DFT results

| Crystal | Symmetry | System | Theory | Remark | Ionization potential [eV] |
|---|---|---|---|---|---|
| GeAsSe | - | sheet | DFT-LDA | - | 4.75 |
| Pt3S4SeTe | - | ultrathin sheet | MS0 | doubtful | 5.64 |
| AlIn4P4Sb(11-20) surface | Cm, No. 8 | film thickness 6.3 Å | r2SCAN meta-GGA | - | 5.25 |
| PS3Zn | - | neutral P-site vacancy (V_P) in a sheet, periodic cell with 30 atoms | HISS | doubtful | 6.20 |
| N4Nb3V(11-20) surface | P3m1, No. 156 | film thickness 4.7 Å | r2SCAN meta-GGA | - | 3.47 |
| Sn4Ge4Se5Te3 | Pm | sheet, 1 layer | HSE06 hybrid DFT | doubtful | 4.30 |
| HfN2Zn(110) surface | I-42d, No. 122 | film thickness 5.0 Å | EV93 | - | 3.28 |
| Cl3Rb(100) surface | P-1, No. 2 | film thickness 22.0 Å | DFT-LDA | - | 6.96 |
| Ag2CdS3SeSi(010) surface | Cm, No. 8 | film thickness 15.7 Å | HSE06 hybrid DFT | - | 6.51 |
| NbS2H | - | Te substituting for S in a sheet, 1 in 18 | DFT (PBEsol) | doubtful | 6.57 |
| InNiO3(11-20) surface | R3c, No. 161 | film thickness 5.2 Å | r2SCAN meta-GGA | - | 6.51 |
| CaO3Sn2 | Pnma, No. 62 | ultrathin sheet, 2-layer | HSE06+D3 | - | 5.28 |